ZnCdMg2Se4 (I-42m) by r2SCAN => K_0 53 GPa
Zr3Ru3Ge2B (P-62m), (11-21) surface by r2SCAN => γ_surf 1.98 J/m2
ZnIr4Sc3 (P4/mmm), (103) surface plane by r2SCAN => WF 4.20 eV
L10 PtCo, double counting: fixed, kelvin: 600 by r2SCAN+DMFT at 600 K with a fixed double counting, paramagnetic => paramagnetic DMFT band gap 0.0 eV; vs experiment: PtCo (phase not stated): band gap = 0 eV (metallic, no gap)
Zr6GaN4 (P63/mmc) by r2SCAN => average volume per atom 14.6 A^3/atom
Pt3NiSi4 (P21/m) by r2SCAN => shear modulus 84 GPa, Young's modulus (Y) 220 GPa
Hf4O (Cmce), (021) surface plane by r2SCAN => WF 3.34 eV
In3Rh2Ti3 (P-62m), (10-10) surface plane by RPBE => RPBE-calculated adsorption energy E_ads for CO -1.597 eV
MgAs2O6 (P-31m) by HSE06 => calculated min. direct gap 5.41 eV
Ca4RuO6 (R-3c) by r2SCAN => mass density 4.25 g/cc, decomposition energy ΔE_d (compound minus competing phases) 15 meV atom⁻¹, cohesive energy 5.56 eV atom⁻¹
V3GaC (Cmcm), (130) surface by the study of adsorption in HSE06+D4 (starting from r2SCAN's structures) => HSE06+D4 adsorption energy of hydrogen -1.28 eV, HSE06+D4 adsorption energy of chlorine -2.40 eV, difference in adsorption energies ΔE_ads(H) − ΔE_ads(Cl) from D4-corrected HSE06 1.11 eV
MgBaO2 (Pnma) by r2SCAN => formation energy -2.77 eV atom⁻¹
TlCe3O (Pm-3m) by r2SCAN+rVV10 (remark: the magnetic order is undecided) => site magnetic moment (max.) 0.89 Bohr magnetons, net magnetization 0.00 T, magnitude of the spin polarisation of the Fermi-level density of states 0.00 %, min(E_non-FM) − E_FM -17 meV per magnetic atom
BeHg4Se5 (I-4), (100) surface plane by r2SCAN => E_vac − E_VBM 5.48 eV
B1 HfC by r2SCAN => γ (most stable face and termination) 1.87 J/m2, work function of the most stable termination of the lowest-energy surface 4.10 eV
V7RhSr16O32 (P4/mmm) by r2SCAN+U => total magnetic moment per atom 0.00 μB/atom